Computed values

Crystal & Symmetry & System & Functional & Remark & Surface energy [J/m2] & observed \\
\hline
rhombohedral Ba$_2$Rh$_2$Zn intermetallic & R$\bar{3}$m & (11$\bar{2}$0) slab, 6.7 Å thick film & GAM & doubtful: it includes the strain energy of another functional's geometry & 0.51 & - \\
hexagonal MgYAu$_2$ intermetallic & P6$_3$/mmc & (10$\bar{1}$0) slab, 4.0 Å thick film & DFT-LDA & doubtful: it includes the strain energy of another functional's geometry & 1.88 & - \\
Ca2Pd3 & P4/mbm & (100) surface, 7.0 Å film & MACE-MPA-0 (machine-learned potential) & - & 0.85 & - \\
(001) monoclinic copper phosphide CuP$_2$ surface & P2$_1$/c & 10.3 Å thick film & PBEsol+D3(BJ) & doubtful: it includes the strain energy of another functional's geometry & 1.79 & - \\
tetragonal Mg$_5$Zn$_4$Al$_4$ intermetallic & I4/m & (101) slab, 11.3 Å thick film & SOGGA & doubtful: it includes the strain energy of another functional's geometry & 1.03 & - \\
tetragonal V$_5$Mo$_4$ intermetallic & I4/mmm & (110) slab, 12.9 Å thick film & DFT (PBEsol) & - & 2.95 & - \\
rhombohedral Mg$_4$YCu$_2$ intermetallic & R$\bar{3}$m & (10$\bar{1}$1) slab, 12.2 Å thick film & DFT (PBEsol) & - & 1.01 & - \\
Ca2Nb2O7 & C2/m & (110) surface, 10.9 Å film & vdW-DF3-opt1 & doubtful: it includes the strain energy of another functional's geometry & 0.87 & - \\
rhombohedral SrMgPd$_4$Sn$_2$ intermetallic & R$\bar{3}$m & (11$\bar{2}$0) slab, 9.0 Å thick film & MACE-MPA-0 (machine-learned potential) & - & 0.80 & - \\
Ba2Sc2Sb2P & I4/mmm & (100) surface, 12.3 Å film & HSE06 hybrid DFT & doubtful: it includes the strain energy of another functional's geometry & 0.63 & - \\
(10$\bar{1}$1) rhombohedral Ni surface & R$\bar{3}$m & 10.5 Å thick film & HISS & doubtful: it includes the strain energy of another functional's geometry & 1.23 & Ni (Fm-3m): mean surface energy 1.86 J/m² (in ultra high vacuum or helium) \\
hexagonal SrPtZn intermetallic & P$\bar{6}$m2 & (11$\bar{2}$0) slab, 4.3 Å thick film & r²SCAN+rVV10 & - & 1.00 & - \\